{"compound": "TiAl", "space_group": "P4/mmm", "system": "L10 structure, in compression along [110], other stresses relaxed", "method": "RPBE", "remark": "past the first instability in r2SCAN", "compressive true stress σ_true at 14% compressive strain [GPa]": 33.5, "compressive true stress σ_true at 16% compressive strain [GPa]": 41.9, "compressive true stress σ_true at 18% compressive strain [GPa]": 52.1, "compressive true stress σ_true at 20% compressive strain [GPa]": 63.1, "compressive true stress σ_true at 22% compressive strain [GPa]": 75.7, "compressive true stress σ_true at 24% compressive strain [GPa]": 90.1}
{"compound": "silicon carbide", "space_group": "F-43m, No. 216", "system": "compressed along the [100] axis, cell otherwise free to relax", "method": "DFT (PBEsol)", "compressive true stress σ_true at 24% compressive strain [GPa]": 42.8, "compressive true stress σ_true at 26% compressive strain [GPa]": 43.6, "compressive true stress σ_true at 28% compressive strain [GPa]": 44.6, "compressive true stress σ_true at 30% compressive strain [GPa]": 45.8}